{"formula": "gas-phase dissociation V(tBu)Cl3 → V(tBu)Cl2 + Cl", "xc": "PBE0-D3(BJ)//ωB97X-D3(BJ)", "remark": "not checked against measurements", "ΔE_diss(0 K) [eV]": 3.43}
{"formula": "gas-phase dissociation MnCp(CO)(NCMe) → MnCp(NCMe) + CO", "case": "NCMe: acetonitrile", "xc": "r²SCAN-D4//ωB97X-D3(BJ)", "remark": "not checked against measurements; a ground state's spin is unsure", "ΔE_diss(0 K) [eV]": 0.84}
{"formula": "W(PF3)4(g) dissociating to W(PF3)3(g) and PF3(g)", "xc": "PBE0-D3(BJ)//ωB97X-D3(BJ)", "remark": "not checked against measurements", "ΔE_diss(0 K) [eV]": 1.90}
{"formula": "gas-phase dissociation YCl2(NMe2) → YCl2 + NMe2", "xc": "PBE0-D3(BJ)//ωB97X-D3(BJ)", "remark": "not checked against measurements", "ΔE_diss(0 K) [eV]": 3.67}
{"formula": "gas-phase dissociation NbCl4(NEtMe) → NbCl4 + NEtMe", "xc": "PBE0-D3(BJ)//ωB97X-D3(BJ)", "remark": "not checked against measurements", "ΔE_diss(0 K) [eV]": 2.42}
{"formula": "the gas-phase dissociation WCl3Br2 → WCl2Br2 + Cl", "xc": "CCSD(T)//ωB97X-D3(BJ)", "remark": "not checked against measurements; some of this molecule's thresholds have a large triples correction", "ΔE_diss(0 K) [eV]": 2.68}
{"formula": "the gas-phase dissociation TeCl(NiPr2) → Te(NiPr2) + Cl", "xc": "CCSD(T)//ωB97X-D3(BJ)", "remark": "not checked against measurements", "ΔE_diss(0 K) [eV]": 2.72}
{"formula": "Ni(CO)2(N2)(g) dissociating to Ni(CO)(N2)(g) and CO(g)", "xc": "CCSD(T)//ωB97X-D3(BJ)", "remark": "not checked against measurements; some of this molecule's thresholds have a large triples correction", "ΔE_diss(0 K) [eV]": 1.36}
{"formula": "V(NCO)4(g) dissociating to V(NCO)3(g) and NCO(g)", "xc": "PBE0-D3(BJ)//ωB97X-D3(BJ)", "remark": "not checked against measurements; a structure keeps a stray imaginary mode", "ΔE_diss(0 K) [eV]": 3.29}
{"formula": "gas-phase dissociation GeMe3(SMe) → GeMe2(SMe) + CH3", "xc": "CCSD(T)//ωB97X-D3(BJ)", "remark": "not checked against measurements", "ΔE_diss(0 K) [eV]": 3.37}
{"formula": "gas-phase dissociation Hf(NHMe)(NMe2)3 → Hf(NHMe)(NMe2)2 + NMe2", "xc": "ωB97M-V//ωB97X-D3(BJ)", "remark": "not checked against measurements", "ΔE_diss(0 K) [eV]": 4.12}